We ran DFT (r2SCAN) on SrMgGe3 (Cmcm) and found that its nearest neighbours (Ge–Ge) is 2.46 Å, its nearest neighbours (Mg–Ge) is 2.71 Å and its nearest neighbours (Sr–Ge) is 3.30 Å.
We ran r²SCAN+U on SrUTaO6 (P-31c) and found that its nearest neighbours (Ta–O) is 2.00 Å, its nearest neighbours (U–O) is 2.15 Å and its nearest neighbours (Sr–O) is 2.57 Å.
When Hf3Cu2In3 (P-62m) is calculated with DFT (r2SCAN), the nearest neighbours (Hf–Cu) is 2.75 Å and the nearest neighbours (Cu–In) is 2.86 Å.
We ran r²SCAN+U on Ti$_6$Cr$_2$O$_{15}$ (P$\bar{1}$) and found that its nearest neighbours (Ti–O) is 1.87 Å and its nearest neighbours (Cr–O) is 1.93 Å.